When a (210) slab of tetragonal In2SbTe [No. 123] is calculated with r2SCAN+rVV10, the work function is 4.44 eV.

When the (310) surface of Nb3Sb [Pm-3n] is calculated with GGA-PBEsol, the work function is 4.03 eV.

We ran DFT-LDA on a (100) slab of CsCl-type OsSi and found that its work function is 4.70 eV.

We ran r²SCAN on a (021) slab of monoclinic Pd5Te6 [No. 12] and found that its work function is 4.71 eV.

When the (010) surface of Zr2ZnN [Cmcm] is calculated with GGA-PBEsol, the work function is 4.70 eV.

We ran r²SCAN on a (10-17) slab of rhombohedral Ti3Ni4Ga2 [No. 166] (spin polarization neglected) and found that its work function is 3.76 eV.

When a (113) slab of monoclinic Mg3Au6Cd [No. 11] is calculated with r²SCAN, the work function is 4.32 eV.

When a (001) slab of tetragonal HfNbGe [No. 139] is calculated with GGA-PBEsol, the work function is 3.34 eV.

When a (105) slab of tetragonal ZrNi2Si2 [No. 139] (spin polarization neglected) is calculated with r²SCAN, the work function is 4.10 eV.

When a (010) slab of orthorhombic VCr2C [No. 63] (spin polarization neglected) is calculated with r²SCAN, the work function is 4.54 eV.

When a (31-2) slab of monoclinic Ta2Nb3C4 [No. 12] is calculated with r²SCAN, the work function is 3.68 eV.

When a (0001) slab of hexagonal YHf3N4 [No. 194] is calculated with r²SCAN, the work function is 3.61 eV.

We ran r2SCAN+rVV10 on a (221) slab of CsCl-type ThBi and found that its work function is 3.56 eV.

We ran r²SCAN on a (001) slab of tetragonal Tb2RhAl4Si2 [No. 139] and found that its work function is 2.61 eV.

We ran r²SCAN on a (110) slab of orthorhombic YPdCu [No. 51] and found that its work function is 3.45 eV.

We ran r²SCAN on the (110) surface of TiNi6Ge [Fm-3m] (no spin) and found that its work function is 4.22 eV.